Computed values

crystal & space group & system & theory & remark & result \\
\hline
Cu2HgGeS3Te & Cm & - & r2SCAN+SOC & doubtful: the gap is so narrow that the bands may be inverted & electron effective mass m* 0.09 m0 \\
tetragonal CaCrMnP$_2$ & I$\bar{4}$m2 & - & PBEsol+DMFT & - & largest lasting magnetic moment of any d shell in the paramagnetic regime 1.561 μB; largest equal-time local magnetic moment of any d shell 2.375 μB \\
fergusonite YTaO$_4$ & C2/c & C substituting for O (CO) (3-fold site), x_C = 12.5% & PBEsol+SOC & - & net spin magnetisation per cell 1.998 μB; maximum local spin moment 0.669 μB; max. abs. orbital moment on a single atom 0.013 μB \\
triclinic Ga$_3$Al$_2$B$_{10}$P$_{15}$ & P1 & distant dopant pair & HSE06 & - & calculated largest spacing between adjacent energy levels near the Fermi level 1.395 eV; calculated ε(lowest unoccupied) − ε(highest occupied) 1.395 eV \\
triclinic HfZr$_2$S$_3$Te$_3$ & P1 & two-dimensional crystal, 2-layer-thick film & HSE06+D3(BJ) & doubtful & electron affinity χ 4.9 eV \\
PtNb2S4Se2 & C2/m & neutral S vacancy (next to 3 Nb), 27-atom cell, from the pure elements & HSE06 & doubtful: it includes the strain energy of another functional's geometry & defect formation energy 1.8 eV \\
monoclinic Ni$_3$In$_4$ & C2/m & - & PBEsol & - & E$_{form}$ -0.1 eV atom⁻¹ \\
Fe4Cu2Al3Ga3 & I4/mmm & - & PBEsol & - & calculated band-gap energy 0.0 eV \\
tetragonal Co$_2$Zn$_2$Ga & P4/mbm & - & PET-OMat-S (machine-learned potential) & - & E$_{form}$ -0.1 eV atom⁻¹ \\
monoclinic BaSbSe$_2$F & P2$_1$/c & two-dimensional crystal, 1 monolayer & HSE06+D3 & doubtful & orientationally averaged effective hole mass (harmonic average) 0.624 m0 \\
β-BiF$_3$ & - & (100) slab, thickness t = 9.8 Å & HSE06 & - & electron affinity χ 2.5 eV \\
tetragonal Nb$_4$WCr$_3$N$_4$ & P4mm & neutral Nb vacancy (VNb) (site 2 of 4), pure-element reservoirs, 48-atom supercell & r²SCAN & - & defect formation energy 3.5 eV \\
Ca5Ge3H & I4/mcm & neutral Ge vacancy (9-fold site), 36-atom cell & HSE06 & - & N(E) within ~0.4 eV of E$_F$ 0.334 states/eV per atom \\
monoclinic YC$_2$ & C2/m & - & HSE06 & - & N(E) within ~0.4 eV of E$_F$ 0.084 states/eV per atom \\
tetragonal CaRhPtGa$_2$ & P4/nmm & (100) slab, thickness t = 6.4 Å & MACE-MPA-0 (machine-learned potential) & - & surface energy 1.1 J m⁻² \\
monoclinic W$_5$MoIr$_5$Cu & Pm & Re substituting for W (ReW) (site 5 of 5), 1 of 10 replaced & LDA & doubtful: it includes the strain energy of another functional's geometry & energy of substitution -0.1 eV \\